Calculated properties

Cu3Pd2Y2 in C2/m, monoclinic | rev-vdW-DF2 | calculated bandgap: 0.00 eV
CoNbHfSi2 in C2/m, monoclinic | GGA-PBEsol | volume: 14.5 Å³/atom
Al5CuNi2Ti2(100) slab in P4/mbm, tetragonal, 4.3 Å slab | HSE12 (remark: doubtful: it includes the strain energy of another functional's geometry) | surface energy per unit area: 2.08 J/m²
ordered Sn0.5Ge0.5Te(100) slab in Fdd2, orthorhombic, 19.4 Å slab | LDA (remark: doubtful: it includes the strain energy of another functional's geometry) | surface energy per unit area: 0.46 J/m²
MnSrTeO6 in P312, trigonal, neutral vacant O site (Va_O), 27-atom simulation cell | LDA | calculated maximum bandgap in the neighbourhood of the Fermi energy: 0.808 eV | calculated energy gap between occupied and unoccupied states: 0.808 eV
ordered Mg0.5Cd0.25Zn0.25O(100) slab in I-42m, tetragonal, 7.1 Å slab | r²SCAN | mean nearest-neighbour (NN) spacing: 1.924 angstrom | slab thickness between the outermost nuclei: 6.757 angstrom | shortest interatomic contact: 1.841 angstrom
IrMnTaTi, film, in (110) orientation,, ca. 9 Å thick | GGA-PBEsol | a: 4.331 angstrom | lattice constant b: 6.125 angstrom | mean nearest-neighbour (NN) spacing: 2.546 angstrom | thickness excluding van der Waals radii: 6.658 angstrom
Ni3Ru3Co in Imm2, orthorhombic | r²SCAN | heat of formation: 0.14 eV/atom
LiCNS in Pnma, (010) surface, 3.6 Å film | r²SCAN | electron affinity χ: 1.70 eV
Ba2TiS3Se in Immm, (010) surface, 7.3 Å film | r²SCAN | electron affinity χ: 4.20 eV
Co6TaZrSc4 in I4/mmm, tetragonal | GGA-PBEsol | magnetization M: 0.21 Bohr magnetons per atom
La5Cu4Zn in P4/mmm, (101) surface, 14.1 Å film | vdW-DF (remark: doubtful: it includes the strain energy of another functional's geometry) | surface energy per unit area: 1.29 J/m²